Calculated properties

Formula & Symmetry & Method & Result \\
\hline
Cu$_{3}$Al & I4/mmm & r2SCAN & density 7.50 g/cm³; cohesive energy 4.02 eV/atom; states at Fermi level 0.31 per eV per atom \\
Rh2VSb & I4/mmm & PBE & density 10.16 g/cm³; cohesive energy 5.24 eV/atom; states at Fermi level 0.63 per eV per atom \\
LaRhBi & Pnma & r2SCAN & shear modulus 25 GPa; Young's modulus 69 GPa \\
Lu2Co17 & P63/mmc & r2SCAN & formation energy -0.1 eV per atom \\